copper at a Σ7 (321)[-111] symmetrical tilt grain boundary in body-centered cubic molybdenum, replacing Mo, 1.08 solute atoms per nm² by r2SCAN + Landauer transport (remark: this method missed its lab check on pure metals' clean boundaries; may not be converged) → excess specific resistance relative to the clean boundary 0.086 fΩ m², Sharvin-corrected specific resistance 0.853 fΩ m², ⟨R⟩, average electron reflection probability 50.4 %, specific Landauer conductance (per unit area) 0.5913 ×10¹⁵ S/m²
interstitial C at the (10 -9 -1 7)/(5 -11 6 7) asymmetric grain boundary (22°) of hcp Ru, rank 1 among 101 sites, lowest MLIP energy first, solute density 0.84 nm⁻² by PBEsol + Landauer transport (remark: the same calculation in r2SCAN missed its lab check on pure metals' clean boundaries; the solute changed the boundary's structure; may depend on the cell's size; may not be converged) → excess specific resistance relative to the clean boundary -0.025 fΩ m², Sharvin-corrected specific resistance 0.642 fΩ m², ⟨R⟩ for electrons impinging from the (10 -9 -1 7) grain 49.8 %, ⟨R⟩ for electrons impinging from the (5 -11 6 7) grain 51.0 %, specific Landauer conductance (per unit area) 0.7842 ×10¹⁵ S/m²
H solutes at the symmetric Σ11 (113)[1-10] tilt boundary in fcc Cu, interstitial dopant, areal concentration 3.14×10¹⁸ m⁻² by LAK + Landauer transport (remark: the same calculation in r2SCAN missed its lab check on pure metals' clean boundaries) → excess specific resistance relative to the clean boundary 0.0679 fΩ m², Sharvin-corrected specific resistance 0.135 fΩ m², ⟨R⟩, average electron reflection probability 13.2 %, specific Landauer conductance (per unit area) 0.9824 ×10¹⁵ S/m²